According to r2SCAN+rVV10//rev-vdW-DF2, the AlCl3–Cl bond-breaking step AlCl4* → AlCl3* + Cl* on Al-terminated D023-ZrAl3(110) (remark: the same calculation in rev-vdW-DF2 missed its lab check; no saddle was found on the path) has an energy of the proposed path's top above the adsorbed reactant of 0.00 eV.

According to rev-vdW-DF2, the reaction Ti(CH3NCH2)* → Ti* + CH3NCH2* on Si/Ti-terminated C54-TiSi2(131) (axes a < b < c) (remark: this method missed its lab check; no saddle was found on the path) has an energy of the proposed path's top above the adsorbed reactant of 0.70 eV.

According to rev-vdW-DF2, the Ni(CO)$_4$* → Ni(CO)$_3$* + CO* reaction on nickel-terminated δ-Ni$_2$Si(100) (axes b < a < c) (remark: this method missed its lab check; it probably has a faster way to split; no saddle, as the path falls straight to the products) has an energy of the proposed path's top above the adsorbed reactant of 0.08 eV and an energy of the proposed path's top relative to the gas-phase reactant of -1.94 eV.

According to r2SCAN+rVV10//rev-vdW-DF2, the reaction Si2Cl6* → 2 SiCl3* on Ni/Si-terminated NiSi(111) precovered with 1.9 (EtCp) per nm² (1.54 nm² cell) (remark: the same calculation in rev-vdW-DF2 missed its lab check on clean surfaces' barriers; a lower path, on which other bonds change too, may exist; no saddle, and the path may rise further) has an energy of the proposed path's top above the adsorbed reactant of 1.64 eV and an energy of the proposed path's top relative to the gas-phase reactant of 1.02 eV.

At the optB88-vdW//rev-vdW-DF2 level, the reaction Ni(Me-amd)2* → Ni(Me-amd)* + Me-amd* on Al/Ni-terminated NiAl(110) precovered with 5.5 C2H5 per nm² (1.64 nm² cell, Me-amd: N,N'-dimethylacetamidinate) (remark: the same calculation in rev-vdW-DF2 missed its lab check on clean surfaces' barriers; the layer rearranges into a lower form than its reference; the barrier may be far too high, as the path may not begin at the reactant's lowest pose; counts from the reactant's rearranged layer; the top may be too high, as its layer is in a higher form than the reactant's; the search may have missed a lower arrangement of the layer; the barrier may be far too high, as the top wasn't joined to the reactant; getting through the layer probably has a higher barrier; no saddle, as the path falls straight to the products) shows an energy of the proposed path's top above the adsorbed reactant of 1.19 eV.

At the RPBE//rev-vdW-DF2 level, the reaction Co(iPr-amd)2* → Co(iPr-amd)* + iPr-amd* on Co/Si-terminated CoSi(100) precovered with 5.1 Cl per nm² (1.56 nm² cell, iPr-amd: N,N'-diisopropylacetamidinate) (remark: includes a transfer of charge that depends on the cell, and is probably overstated; the surface itself rearranges; the layer rearranges into a higher form than its reference, and a lower one may exist; a lower path may have been missed; no saddle was found on the path; may be bound too weakly, as this method favours another spin) shows an energy of the proposed path's top above the adsorbed reactant of 5.18 eV.

According to r2SCAN+rVV10//rev-vdW-DF2, the reaction AlH(Me-amd)* → Al(Me-amd)* + H* on Ni(111) (Me-amd: N,N'-dimethylacetamidinate) (remark: the same calculation in rev-vdW-DF2 missed its lab check; no saddle, as the path falls straight to the products) has an energy of the proposed path's top above the adsorbed reactant of 0.23 eV.

At the optB88-vdW//rev-vdW-DF2 level, I loss from SiBr$_2$I$_2$* to give SiBr$_2$I* and I* on the Si-terminated (210) facet of TiSi (axis convention b < c < a) (remark: the same calculation in rev-vdW-DF2 missed its lab check; an adsorbate has partly split; it probably has a faster way to split; no saddle, as the path falls straight to the products; further bonds break past the saddle) shows an energy of the proposed path's top above the adsorbed reactant of 0.01 eV.

According to RPBE//rev-vdW-DF2, the reaction Co(Me-amd)2* → Co(Me-amd)* + Me-amd* on Si-terminated CoSi2(111) precovered with 2.0 Me-amd per nm² (1.49 nm² cell, Me-amd: N,N'-dimethylacetamidinate) (remark: the layer rearranges into a higher form than its reference, and a lower one may exist; no saddle was found on the path; the reactant is unbound in this method, so this means little) has an energy of the proposed path's top above the adsorbed reactant of 0.17 eV.

At the optB88-vdW//rev-vdW-DF2 level, the reaction Al(CH3CH(CH2)CH3)3* → Al(CH3CH(CH2)CH3)2* + CH3CH(CH2)CH3* on Al-terminated θ-CuAl2(001) (remark: the same calculation in rev-vdW-DF2 missed its lab check; no saddle, as the path falls straight to the products) shows an energy of the proposed path's top above the adsorbed reactant of 0.32 eV and an energy of the proposed path's top relative to the gas-phase reactant of -1.13 eV.

According to rev-vdW-DF2, Al–CH$_3$CH(CH$_2$)CH$_3$ bond cleavage in Al(CH$_3$CH(CH$_2$)CH$_3$)(Cp)* to give Al(Cp)* and CH$_3$CH(CH$_2$)CH$_3$* on the Al/Ru-terminated (110) surface of RuAl (remark: this method missed its lab check; an adsorbate's ring lies on the surface, and has nearly left its metal; the barrier may be far too high, as the top wasn't joined to the reactant; no saddle, as the path falls straight to the products) has an energy of the proposed path's top above the adsorbed reactant of 0.74 eV.

According to rev-vdW-DF2, the decomposition of MoO$_2$Br$_2$* to MoO$_2$Br* + Br* over silicon-terminated Mo$_3$Si(110) with preadsorbed chlorine (7.4 atoms/nm²) (1.35 nm² of surface per periodic cell) (remark: this method missed its lab check on clean surfaces' barriers; the layer rearranges into a higher form than its reference, and a lower one may exist; the barrier may be far too high, as the top wasn't joined to the reactant; no saddle, as the path falls straight to the products) has an energy of the proposed path's top above the adsorbed reactant of 0.66 eV and an energy of the proposed path's top relative to the gas-phase reactant of -0.63 eV.

At the rev-vdW-DF2 level, the F-transfer step from adsorbed CF$_2$ to the Mo(110) surface, CF$_2$* → CF* + F* (remark: this method missed its lab check; no saddle, as the path falls straight to the products) shows an energy of the proposed path's top above the adsorbed reactant of 0.04 eV.

According to optB88-vdW//rev-vdW-DF2, the loss of one O atom from adsorbed O$_3$ to the Ir(211) surface, leaving O$_2$* and O*, at a CH$_2$CHCH$_2$ precoverage of 1.8 per nm² (1.09 nm² of surface per periodic cell) (remark: the same calculation in rev-vdW-DF2 missed its lab check on clean surfaces' barriers; a stray imaginary mode, so a lower structure may lie near; an adsorbed state may be short-lived; it may split as it lands; no saddle, as the path falls straight to the products; the top lies below the separated reactants or products) has an energy of the proposed path's top above the adsorbed reactant of -0.01 eV.

At the RPBE//rev-vdW-DF2 level, SiClI(ads) → SiCl(ads) + I(ads) on tetragonal MoSi$_2$(110) (Mo/Si termination) (remark: no saddle, as the path falls straight to the products) shows an energy of the proposed path's top above the adsorbed reactant of 0.19 eV.

At the RPBE//rev-vdW-DF2 level, the reaction O3* → O2* + O* on Rh(211) precovered with 1.7 (Cp) per nm² (1.78 nm² cell) (remark: an adsorbed state may be short-lived; it may split as it lands; the search may have missed a lower arrangement of the layer; no saddle was found on the path) shows an energy of the proposed path's top above the adsorbed reactant of 0.00 eV.

At the r2SCAN+rVV10//rev-vdW-DF2 level, the reaction Ru(C2H5)Cp(CO)2* → Ru(C2H5)(CO)2* + (Cp)* on Ru(0001) precovered with 1.3 (Cp) per nm² (1.59 nm² of surface per periodic cell) (remark: the same calculation in rev-vdW-DF2 missed its lab check on clean surfaces' barriers; no saddle, and the path may rise further) shows an energy of the proposed path's top above the adsorbed reactant of 0.14 eV and an energy of the proposed path's top relative to the gas-phase reactant of -3.09 eV.

At the optB88-vdW//rev-vdW-DF2 level, the reaction AlH3(N(CH3)3)* → AlH3* + N(CH3)3* on Al-terminated γ-TiAl(110) precovered with 3.7 CH3CH(CH3)O per nm² (1.37 nm² of surface per periodic cell) (remark: the same calculation in rev-vdW-DF2 missed its lab check on clean surfaces' barriers; the layer rearranges into a higher form than its reference, and a lower one may exist; it may split as it lands; the search may have missed a lower arrangement of the layer; the barrier may be far too high, as the top wasn't joined to the reactant; no saddle, as the path falls straight to the products) shows an energy of the proposed path's top above the adsorbed reactant of 0.83 eV.

At the optB88-vdW//rev-vdW-DF2 level, the reaction PtF6* → PtF5* + F* on Si-terminated PtSi(011) (axes b < a < c) precovered with 3.8 CH3 per nm² (1.58 nm² cell) (remark: the same calculation in rev-vdW-DF2 missed its lab check on clean surfaces' barriers; an adsorbed state may be short-lived; it may split as it lands; no saddle, as the path falls straight to the products; further bonds break past the saddle; the top lies below the separated reactants or products) shows an energy of the proposed path's top above the adsorbed reactant of -0.13 eV.

At the RPBE//rev-vdW-DF2 level, Hf(NH$_2$)I(a) → Hf(NH$_2$)(a) + I(a) on HfN(100)-Hf/N (remark: close to its periodic image, so may depend on the cell's size; no saddle was found on the path; the top lies below the separated reactants or products) shows an energy of the proposed path's top above the adsorbed reactant of 0.75 eV.

At the rev-vdW-DF2 level, the surface reaction SiH$_3$N(CH$_3$)$_2$* → SiH$_2$N(CH$_3$)$_2$* + H* on silicon-terminated NbSi$_2$(10$\bar{1}$2) precovered with 3.9 N(CH$_3$)$_2$/nm² (1.53 nm² of surface per periodic cell) (remark: this method missed its lab check on clean surfaces' barriers; an adsorbed state may be short-lived; the layer rearranges into a higher form than its reference, and a lower one may exist; getting through the layer probably has a higher barrier; no saddle, as the path falls straight to the products; the top lies below the separated reactants or products) shows an energy of the proposed path's top above the adsorbed reactant of -0.04 eV.

At the optB88-vdW//rev-vdW-DF2 level, the fragmentation of surface-bound Al(C$_2$H$_5$)$_3$ into Al(C$_2$H$_5$)$_2$ and C$_2$H$_5$ adsorbates on Al-terminated Al$_3$Ti(110) after preadsorption of 17.9 × 10¹⁴ Ti atoms/cm² (1.4 nm² of surface per periodic cell) (remark: the same calculation in rev-vdW-DF2 missed its lab check on clean surfaces' barriers; the program warned about an electronic state; an adsorbed state may be short-lived; it may split as it lands; no saddle, and the path may rise further) shows an energy of the proposed path's top above the adsorbed reactant of 0.03 eV.